Task: estimate the r²SCAN+U result for MgV6O15 (P1).
Answer: volume 12 Å³ per atom

Task: estimate the r²SCAN result for monoclinic LiMoO2(AsO4) (P21).
Answer: mean Bader basin volume (Li) 3.3 Å³, mean Bader basin volume (Mo) 9.0 Å³, mean Bader basin volume (As) 7.5 Å³ and mean Bader basin volume (O) 15.6 Å³

Q: What does r²SCAN+U give for TlCuGaF6 (C2)?
A: The theoretical least direct gap is 2.64 eV and the theoretical band gap with spin-orbit coupling is 2.59 eV.

Q: What does r²SCAN+rVV10 give for CsCeScS5 (Cmcm)?
A: The distance to the next valence band is 0.25 eV.

Q: What does r²SCAN give for orthorhombic Ba10TiRu4O20 (Fmm2)?
A: The states at the Fermi level per eV per atom of its element (Ba 5d) is 0.038, the states at the Fermi level per eV per atom of its element (Ti 3d) is 0.001, the states at the Fermi level per eV per atom of its element (Ru 4d) is 1.35 and the states at the Fermi level per eV per atom of its element (O 2p) is 0.12.

Q: What does r²SCAN give for orthorhombic La3RuAu (Pnma)?
A: The electrons per atom (filled shells, La 5d) is 2.1, the band centre from the Fermi level (filled shells, La 5d) is -1.89 eV, the electrons per atom (filled shells, La 4f) is 0.2, the band centre from the Fermi level (filled shells, La 4f) is -1.90 eV, the electrons per atom (filled shells, Ru 4d) is 7.4 and the band centre from the Fermi level (filled shells, Ru 4d) is -2.30 eV.

Task: estimate the r²SCAN+U result for monoclinic MnP4O12 (P21).
Answer: hole mass (along b) 14 m_e and hole mass (at 3° from a) 38 m_e

Q: What does r²SCAN+rVV10 give for tetragonal Ga2AlSb3 (I-4m2)?
A: The distance to the next valence band is 0.00 eV.

Q: What does r²SCAN+U give for monoclinic CaYMo2O6 (Pm)?
A: The theoretical least direct gap is 1.29 eV.

Task: estimate the r²SCAN+U shifted to the HSE06 gap result for orthorhombic Co2O3 (dicobalt trioxide) (Pbcn).
Answer: refractive index at long wavelengths 2.71, electronic permittivity 7.34, refractive index at 589 nm 2.88, birefringence at long wavelengths 0.063, birefringence at 589 nm 0.076 and Abbe number 13

Q: What does r²SCAN+rVV10 give for YAgBr4 (C2/m)?
A: The theoretical band gap is 2.3 eV.

Q: What does GW (G0W0@r²SCAN) give for orthorhombic NiSeO4 (nickel(II) selenate) (Cmcm)?
A: The theoretical least direct gap is 4.51 eV, the theoretical band gap with spin-orbit coupling is 4.48 eV, the quasiparticle weight at valence top is 0.69 and the quasiparticle weight at conduction bottom is 0.79.

Q: What does r²SCAN give for ThCu2Si2 (I4/mmm)?
A: The bulk modulus is 138 GPa.

Task: estimate the r²SCAN result for CaYPdAu (F-43m).
Answer: interband ε2 (3 eV) 5.8 and interband ε2 (5 eV) 6.0

Task: estimate the r²SCAN result for monoclinic Ag5GeO4 (P21/c).
Answer: electron mass (at 16° from a) 0.61 m_e, electron mass (along b) 0.66 m_e and electron mass (at 16° from the normal to the ab plane) 0.76 m_e

Q: What does r²SCAN give for MnHf3N4 (I4/mmm)?
A: The largest spin moment within a sphere is 3.96 μB.

Q: What does r²SCAN give for monoclinic Tm5Co4Si14 (P21/c)?
A: The states at the Fermi level is 0.28 per eV per atom.

Q: What does r²SCAN give for orthorhombic TaNb6Ru5 (Cmmm)?
A: The plasma frequency is 3.70 eV, the rms Fermi velocity is 2.96 ×10⁵ m/s, the resistivity times mean free path is 12.0 ×10⁻¹⁶ Ω m², the lowest plasma frequency is 3.17 eV, the highest plasma frequency is 4.16 eV and the resistivity times mean free path along best axis is 9.82 ×10⁻¹⁶ Ω m².

Task: estimate the r²SCAN result for hexagonal LaAgSn (P-6m2).
Answer: formation energy -0.6 eV per atom

Q: What does r²SCAN give for rhombohedral PdPt3Sb8 (R-3)?
A: The interband ε2 (3 eV) is 26 and the interband ε2 (5 eV) is 7.8.

Q: What does r²SCAN give for monoclinic Zr2CuZn2 (C2/m)?
A: The states at the Fermi level per eV per atom of its element (Zr 4d) is 1.25, the states at the Fermi level per eV per atom of its element (Cu 3d) is 0.14 and the states at the Fermi level per eV per atom of its element (Zn 3d) is 0.021.

Task: estimate the r²SCAN result for BaAg6Sn2 (P4/mmm).
Answer: bulk modulus 64 GPa

Q: What does r²SCAN give for Ni3ZnGa3 (Ia-3d)?
A: The elastic constant (C11) is 230 GPa, the elastic constant (C12) is 113 GPa and the elastic constant (C44) is 90.0 GPa.

Q: What does r²SCAN+rVV10 give for Na2Pb3ThTe6 (C2/m)?
A: The mean Bader basin volume (Na) is 10.2 Å³, the mean Bader basin volume (Pb) is 27.5 Å³, the mean Bader basin volume (Th) is 24.4 Å³ and the mean Bader basin volume (Te) is 46.0 Å³.